Within HSE06, an interstitial W atom in rutile stannic oxide (remark: this charge state isn't settled) is found to have a W–O nearest-neighbour bond length for charge +4 of 1.85 Å and a W–O nearest-neighbour bond length for charge +3 of 1.92 Å. Within r²SCAN, an interstitial W atom in disilicon dinitride oxide (Cmc21, orthorhombic) (remark: this charge state isn't settled) is found to have a W–O nearest-neighbour bond length for charge +3 of 2.14 Å. Within r²SCAN, W on Hf's site in HfZrO4 (P21) (an ordered alloy) is found to have a W–O nearest-neighbour bond length for charge 0 of 2.04 Å, a displacement of W from the lattice site in charge state 0 of 0.05 Å, a W–O nearest-neighbour bond length for charge -1 of 2.07 Å, a displacement of W from the lattice site in charge state -1 of 0.31 Å, a W–O nearest-neighbour bond length for charge -2 of 2.07 Å and a displacement of W from the lattice site in charge state -2 of 0.55 Å.